Computed values

compound, case, theory, remark, d_min(As–Ga) [Å], maximum As–Ga bond length [Å], d(As–In) [Å]
clean In0.5Ga0.5As(110), surface As atom (bonded to 2 Ga and In; 0.2 Å below the surface's top heavy atom; one of 3 alike), r2SCAN+rVV10, the alloy is an ordered stand-in, 2.43, 2.47, 2.60